{"formula": "amorphous InGaZnO4 (cooled at 3 K/ps)", "case": "O atom (neighbours Ga at 1.88 Å (which has 4 O), Ga at 1.92 Å (3 O), Zn at 1.98 Å (4 O), Zn at 2.19 Å (4 O); 2.12 Å from the defect) at an O vacancy (charge 0; the missing O was bonded to 1 In, 1 Ga and 1 Zn; nearest metals Ga at 1.5 Å, Zn at 1.8 Å, In at 1.8 Å, In at 3.4 Å and Zn at 3.4 Å)", "xc": "r²SCAN ΔSCF", "remark": "not checked against measurements; a learned potential made the glass", "core-level O 1s binding-energy shift (relative to its element's mean in the defect-free film) [eV]": 0.32}
{"formula": "dried a-SiO₂ with strained, exposed Si atoms and 1.4 free OH groups per nm²", "case": "O atom (bonded to S) of intact adsorbed MeSO3H, surface coverage 0.69 nm⁻²", "xc": "PBEsol ΔSCF on r²SCAN+rVV10 geometries", "remark": "not checked against measurements; one small patch, and a learned potential made the glass; the surface is metastable, as it has a lower form; at best metastable, as a reacted form is lower", "core-level O 1s binding-energy shift (relative to O bonded to S in gaseous MeSO3H) [eV]": 0.43}